LDA+U predicts that a neutral Cu vacancy (V(Cu)) in Cs2AgCuO4 [Amm2, No. 38] (periodic cell with 32 atoms) has a net spin magnetic moment per cell of 3 μB and a maximum atom-resolved spin moment of 0.673 μB.

r2SCAN+D3(BJ) predicts that Ta at the Cu position (Ta(Cu)) (site 1 of 2) in kesterite CZGeS [I-4, No. 82] (site fraction 1/10) (remark: doubtful: the moment doesn't fit the electron count, so bands are partly filled on this k-mesh) has a net spin magnetic moment per cell of 0.667 μB and a maximum atom-resolved spin moment of 0.481 μB.

OFR2 predicts that Sc at the Zr position (Sc(Zr)) in K2NiF4-type Ba2ZrO4 (site fraction 1/5) has a net spin magnetic moment per cell of 1 μB and a maximum atom-resolved spin moment of 0.143 μB.

vdW-DF2 predicts that Ge substituting for Fe in FeAsO4 [Pmn21] (1 in 4) (remark: not the ground state) has a net spin magnetic moment per cell of 14 μB and a maximum atom-resolved spin moment of 3.859 μB.

r2SCAN+D3(BJ)-ATM predicts that P at the O position (P(O)) (3-fold site) in fergusonite lutetium orthotantalate [C2/c, No. 15] (site fraction 1/16) has a net spin magnetic moment per cell of 1 μB and a maximum atom-resolved spin moment of 0.433 μB.

r2SCAN gives the neutral H interstitial (H(i)) in Ge2OF4 [Cc, No. 9] (periodic cell with 28 atoms) a net spin magnetic moment per cell of 1 μB.

PBEsol gives a neutral Cl self-interstitial (Cl(i)) in NaCl (common salt) (periodic cell with 32 atoms) a net spin magnetic moment per cell of 1 μB and a maximum atom-resolved spin moment of 0.345 μB.

PBEsol+SOC gives vanadium at the Nb position in NbAu2 [P6/mmm, No. 191] (site fraction 1/9) (remark: doubtful) a net spin magnetic moment per cell of 1.146 μB.

r2SCAN+rVV10 gives Pb at the Nb position (Pb(Nb)) in BaNb2O6 (barium metaniobate) [Pbam, No. 55] (25% Pb doping) (remark: doubtful) a net spin magnetic moment per cell of 1 μB.

WC predicts that Ta at the W position (Ta(W)) in WN2 (tungsten dinitride) [Fd-3m, No. 227] (site fraction 1/8) (remark: doubtful) has a net spin magnetic moment per cell of 0.003 μB and a maximum atom-resolved spin moment of 0.000 μB.

rVV10 gives Cu at the Pb position (Cu(Pb)) in BaPb2C2O6F2 [R-3m, No. 166] (site fraction 1/8) a net spin magnetic moment per cell of 1 μB and a maximum atom-resolved spin moment of 0.573 μB.

r2SCAN+rVV10 gives P substituting for O in AcOH [R-3m] (1 in 8) a net spin magnetic moment per cell of 1 μB and a maximum atom-resolved spin moment of 0.491 μB.

rVV10 gives Y at the Mo position (Y(Mo)) in molybdic oxide-II (site fraction 1/8) a net spin magnetic moment per cell of 3 μB and a maximum atom-resolved spin moment of 1.421 μB.

r2SCAN+rVV10 predicts that a neutral Ge vacancy (V(Ge)) in HfGe2SiO8 [C2/m, No. 12] (periodic cell with 24 atoms) has a net spin magnetic moment per cell of 4 μB and a maximum atom-resolved spin moment of 0.716 μB.

PBEsol+D3 predicts that O substituting for F in CsHF [C2/m] (1 in 8) has a net spin magnetic moment per cell of 1 μB and a maximum atom-resolved spin moment of 0.161 μB.

r2SCAN predicts that a neutral N vacancy (V(N)) in OsCd2C6N6 [P-31m, No. 162] (periodic cell with 30 atoms) has a net spin magnetic moment per cell of 1 μB and a maximum atom-resolved spin moment of 0.323 μB.